First-principles data

[r²SCAN+rVV10] clean Si(001)-(2×1), reaction GeH3SiH3(g) → GeH3* + SiH3* (dissociative adsorption; the two halves go to opposite ends of two neighbouring dimers) at whichever two nearby dimer atoms give the lowest path (bare Si and bare Si), lateral cell area of 2.36 nm²: ZPE correction to the adsorption energy of the unreacted adsorbed state = 0.01 eV
[r²SCAN+rVV10] stepped H-terminated 4H-SiC(000-1) surface with bilayer-high steps, reaction NH2(g) + H* → NH3(g) (abstraction by a radical) at a surface Si atom at a step's edge, lateral cell area of 2.62 nm²: ZPE correction to the adsorption energy of the unreacted adsorbed state = 0.05 eV, ΔE_ZPE of the overall reaction, from separated reactants to separated products = 0.17 eV
[r²SCAN+rVV10] α-cristobalite SiO2(101) with 4.9 single silanols per nm², etch step (*NH)3SiF + H(g) → (*NH)2SiHF + *NH• (H• breaking the Si-N back bond, from the Si side; NH in place of three of the site's O neighbours), 1.63 nm² cell: ZPE correction to the adsorption energy before reaction = 0.03 eV